Simulation summary

orthorhombic ScAgSnS3(010) slab in Cmcm, 20.5 Å thin film by HISS -> calculated band gap 1.63 eV
monoclinic ordered PtSe1.8Te0.2 in Cm, nanosheet, 1-layer-thick film by HSE06+D3(BJ) -> calculated band gap 1.62 eV